{"formula": "Ga_Zn at the 180° domain wall parallel to (11-20) in hexagonal wurtzite ZnO", "case": "one defect of charge +1 per 116 Å² of armchair inversion boundary", "xc": "r²SCAN+rVV10", "minimum Ga bond length at the lowest-energy domain-wall site [Å]": 1.85, "Bader charge of Ga at its most stable site at the domain wall [e]": 1.91, "shortest gallium bond in the energetically preferred domain [Å]": 1.86, "net Bader charge of Ga in the lower-energy domain [e]": 1.91}